Crystal, Space group, experiment, Theory, Result
Rh4HfLa2Ge3, P-4m2, -, HSE06, density of states within about 0.4 eV of the Fermi energy 0.405 states/eV per atom
UB12, Fm-3m, "band gap = 0 eV (cubic UB12 type, a metal, no gap)", rVV10, theoretical VBM–CBM gap 0.0 eV
Mo2Si3C5, Imm2, -, r2SCAN+SOC, density of states within about 0.2 eV of the Fermi energy 0.300 states/eV per atom
Ni2RhIr, I-4m2, -, PBEsol, density of states within about 0.2 eV of the Fermi energy 1.283 states/eV per atom; average Fermi velocity 2.993 10⁵ m/s; Voigt–Reuss–Hill shear modulus 135.8 GPa; polycrystalline Young's modulus (Hill) 352.5 GPa; elastic stiffness constant C11 400.7 GPa; elastic stiffness constant C12 242.8 GPa